Simulation summary

LAK on r2SCAN geometries gives an O atom (bonded to 1 In, 1 Ga and 2 Zn; 3.89 Å from the defect) at an O vacancy (charge 0; the missing O was bonded to 2 Ga and 1 Zn; nearest metals Ga at 1.4 Å, Ga at 1.7 Å, Zn at 2.0 Å, Zn at 3.0 Å and In at 3.2 Å) in amorphous multicomponent oxide with In, Ga and Zn cations in a mole ratio of 2:1:2 (remark: such values missed their lab check; a learned potential made the glass) a NQCC C_Q for ¹⁷O of 3.34 MHz.
HSE06 on r2SCAN geometries predicts that an O atom (bonded to 1 In and 2 Ga; 3.97 Å from the defect) at interstitial H (charge -1; as H on metal; nearest metals Zn at 1.7 Å, In at 1.9 Å, Zn at 2.6 Å, Zn at 3.4 Å and Ga at 3.4 Å) in am-InGaZnO4 (remark: such values missed their lab check; a learned potential made the glass; usually not the lowest form at this charge) has a NQCC C_Q for ¹⁷O of 5.97 MHz.
DFT (r2SCAN) gives an O atom (bonded to 4 Zn; 3.73 Å from the defect) at an O vacancy holding one H (charge -1; as H on metal; the missing O was bonded to 2 Ga and 1 Zn; nearest metals Zn at 1.6 Å, Ga at 1.8 Å, Zn at 3.0 Å, Ga at 3.2 Å and Zn at 3.3 Å) in amorphous Ga-Zn-O with Ga:Zn = 1:2 (remark: such values missed their lab check; a learned potential made the glass; metals trap two of the electrons, and in HSE06 such forms are almost never as stable as charge +1) a NQCC C_Q for ¹⁷O of -1.89 MHz and an asymmetry η_Q of the quadrupole coupling tensor of 0.23.
LAK on r2SCAN geometries predicts that an O atom (bonded to 3 In and 1 Zn; 3.09 Å from the defect) at interstitial H (charge -1; as H on metal; nearest metals Zn at 1.6 Å, Ga at 1.9 Å, Zn at 2.3 Å, Ga at 2.8 Å and Ga at 3.0 Å) in amorphous multicomponent oxide with In, Ga and Zn cations in a mole ratio of 2:3:1 (remark: such values missed their lab check; a learned potential made the glass; usually not the lowest form at this charge) has a NQCC C_Q for ¹⁷O of -0.58 MHz.
DFT (r2SCAN) predicts that an O atom (bonded to 1 In and 2 Zn; 3.18 Å from the defect) at interstitial H (charge +1; as a hydroxyl; nearest metals Zn at 2.5 Å, In at 2.6 Å, In at 2.7 Å, In at 3.1 Å and Ga at 3.2 Å) in amorphous multicomponent oxide with In, Ga and Zn cations in a mole ratio of 5:1:6 (remark: such values missed their lab check; a learned potential made the glass) has a NQCC C_Q for ¹⁷O of 4.27 MHz and an asymmetry η_Q of the quadrupole coupling tensor of 0.26.
LAK on r2SCAN geometries gives an O atom (bonded to 1 In, 1 Ga and 2 Zn; 2.91 Å from the defect) at interstitial H (charge -1; as H on metal; nearest metals In at 1.8 Å, In at 1.9 Å, Zn at 3.1 Å, In at 3.3 Å and Ga at 3.3 Å) in amorphous multicomponent oxide with In, Ga and Zn cations in a mole ratio of 4:1:1 (remark: such values missed their lab check; a learned potential made the glass; usually not the lowest form at this charge) a NQCC C_Q for ¹⁷O of 2.49 MHz.
r2SCAN with semicore states predicts that an O atom (bonded to 2 In and 1 Ga at 1.84 to 2.09 Å) in amorphous In-Ga-Zn oxide (In:Ga:Zn = 2:2:1) (defect-free, quenched sample 8) (remark: such values missed their lab check; a learned potential made the glass) has a NQCC C_Q for ¹⁷O of 4.68 MHz.
LAK on r2SCAN geometries predicts that an O atom (bonded to 2 In and 2 Zn; 3.62 Å from the defect) at an O vacancy holding two H (charge +2; as one H on metal and a hydroxyl; the missing O was bonded to 3 In and 1 Zn; nearest metals Zn at 1.9 Å, In at 2.0 Å, In at 2.3 Å, In at 2.9 Å and Zn at 3.7 Å) in amorphous multicomponent oxide with In, Ga and Zn cations in a mole ratio of 1:1:2 (remark: such values missed their lab check; a learned potential made the glass) has a NQCC C_Q for ¹⁷O of 2.16 MHz.
r2SCAN with semicore states predicts that an O atom (bonded to 2 In and 1 Zn at 1.94 to 2.11 Å) in amorphous multicomponent oxide with In, Ga and Zn cations in a mole ratio of 2:1:1 (quenched structure 4, no defects) (remark: such values missed their lab check; a learned potential made the glass) has a NQCC C_Q for ¹⁷O of -5.38 MHz.
r2SCAN with semicore states predicts that an O atom (bonded to 4 In at 2.09 to 2.28 Å) in amorphous In-Zn-O with In:Zn = 5:1 (quenched structure 2, no defects) (remark: such values missed their lab check; a learned potential made the glass; the sign means little, as η is near 1) has a NQCC C_Q for ¹⁷O of -2.96 MHz.
HSE06 on r2SCAN geometries gives an O atom (neighbours Zn at 1.98 Å (which has 5 O), In at 2.06 Å (5 O), In at 2.18 Å (5 O); 3.78 Å from the defect) at an O vacancy holding one H (charge -1; as H on metal; the missing O was bonded to 3 In; nearest metals In at 1.5 Å, In at 2.2 Å, Ga at 2.5 Å, In at 2.7 Å and In at 3.5 Å) in amorphous multicomponent oxide with In, Ga and Zn cations in a mole ratio of 3:1:2 (remark: such values missed their lab check; a learned potential made the glass; it may ionize in a larger cell; metals trap two of the electrons, and in HSE06 such forms are almost never as stable as charge +1; includes a lasting rearrangement of the glass) a NQCC C_Q for ¹⁷O of 5.57 MHz and an asymmetry η_Q of the quadrupole coupling tensor of 0.53.
DFT (r2SCAN) predicts that an O atom (bonded to 3 Ga; 2.70 Å from the defect) at interstitial H (charge -1; as a hydroxyl; nearest metals Ga at 2.4 Å, Ga at 2.7 Å, Ga at 3.6 Å, Ga at 3.7 Å and Ga at 3.7 Å) in am-Ga2O3 (remark: such values missed their lab check; a learned potential made the glass; metals trap two of the electrons, and in HSE06 such forms are almost never as stable as charge +1) has a NQCC C_Q for ¹⁷O of 3.47 MHz and an asymmetry η_Q of the quadrupole coupling tensor of 0.46.